Calculated properties

| Formula | System | Method | Remark | Result |
|---|---|---|---|---|
| O vacancy near the SiO₂/4H-SiC interface on the polar basal-plane faces | depth 3.1 Å in a-SiO₂ from interface 1, on Si-face 4H-SiC (0001) | HISS | one site in one model; the same calculation in HSE06 missed its lab check | transition level above valence band of 4H-SiC (+2/0) 1.00 eV |
| C on Si's site near the interface of Al2O3 on 4H-SiC(0001) | 0.6 Å into the 4H-SiC from interface 2, the C face, (000-1), of 4H-SiC against Al2O3, at a site bonded to 4 C | HSE06 | one site in one model; includes a wider rearrangement of the stack; this method missed its lab check | transition level above valence band of 4H-SiC (+2/+1) 1.56 eV; transition level below conduction band of 4H-SiC (+2/+1) 1.58 eV; transition level above valence band of amorphous Al2O3 (+2/+1) 4.02 eV; transition level below conduction band of amorphous Al2O3 (+2/+1) 1.42 eV; transition level above valence band of 4H-SiC (+1/-1) 1.57 eV; transition level below conduction band of 4H-SiC (+1/-1) 1.57 eV |